First-principles data

With r²SCAN, we obtain for TcFe8 (Fmmm, no. 69) a crystal density of 8.29 g/cc, a signed distance to the hull of all other phases (positive above) of 20 meV atom⁻¹, a cohesive energy per atom of 4.82 eV atom⁻¹ and an electronic DOS g(EF) of 0.75 per eV per atom.

With r²SCAN, we obtain for MnIr3Al4 (Pmmm, no. 47) a crystal density of 11.41 g/cc, a signed distance to the hull of all other phases (positive above) of 59 meV atom⁻¹, a cohesive energy per atom of 5.71 eV atom⁻¹ and an electronic DOS g(EF) of 0.32 per eV per atom.